Computed values

At the r2SCAN level, HfNb3In10 (Amm2) shows an average volume per atom of 22 Å³ per atom.